bare W(100) surface, one impact of a neutral 8 eV He atom, incident along the normal, on a line that passes 1.41 Å from W at the top and 1.74 Å from W at the top, slab at 0 K, at the moment of the greatest force on the projectile by r2SCAN+rVV10 on r2SCAN geometries (remark: not checked against measurements; one trajectory, not a mean) => system potential energy measured from that of the unperturbed target and the free projectile 6.76 eV
initially bare Si(100), with buckled dimers (p(2×2)), after adding 10.2 Cl per nm², one impact of a neutral 25 eV Ar atom, incident along the normal, aimed at a point 0.1 Å from the highest Si atom, on a line that passes 1.85 Å from Cl 1.0 Å above the top and 0.10 Å from Si at the top, slab at 0 K, at the moment of the greatest force on the projectile by RPBE on r2SCAN geometries (remark: not checked against measurements; one trajectory, not a mean) => system potential energy measured from that of the unperturbed target and the free projectile 15.73 eV